First-principles data

With PBEsol, we obtain for Ge3O8Si in P1 a volume of 15.9 Å³ per atom.